Calculated properties

Cu3Au-type Ni3In / GGA-PBEsol / net spin moment: 0.17 μ_B/atom
Ti2RhPtPb2 (P-6m2, No. 187) / GGA-PBEsol / electronic density of states near the Fermi level (within about 0.2 eV): 0.760 states/eV per atom
BaSrSe2O8 (R-3, No. 148) / HSE / calculated bandgap: 6.15 eV
LiC2S2 (C2/m, No. 12) / LDA / V/N: 16.6 A^3/atom
HgPb3Sn2Te6 (C2/m) / PET-OMAD-S (machine-learned potential) / G_Hill: 18.26 GPa / Young's modulus (Voigt–Reuss–Hill average): 48.09 GPa / Poisson's ratio (Hill): 0.317 / polycrystalline P-wave velocity: 2.913 km s⁻¹ / vt (polycrystal): 1.509 km s⁻¹ / Debye temperature ΘD from the average sound velocity: 159.2 K
KLiMg2Bi2 (P4mm) / GGA-PBEsol (remark: doubtful: two programs disagree under PBEsol; without LO-TO splitting) / maximum zone-center phonon frequency (no LO-TO splitting): 265 cm⁻¹
TiV3CN3 (Pm-3m, No. 221) / r²SCAN / crystal density: 5.943 g cm⁻³ / mean nearest-neighbour (NN) spacing: 2.072 Å / lattice constant a: 4.144 Å / avg. NN distance at the V site (6 neighbors): 2.072 Å
ordered CdS0.25Se0.75 (Pm, No. 6), (001)-plane biaxial strain: +1.6% / HSE / lattice constant a: 7.122 Å / cell parameter along the b axis: 4.370 Å / cell parameter along the c axis: 7.330 Å / crystal density: 5.231 g cm⁻³ / mean nearest-neighbour (NN) spacing: 2.617 Å / shortest S–neighbor distance in the first coordination shell: 2.567 Å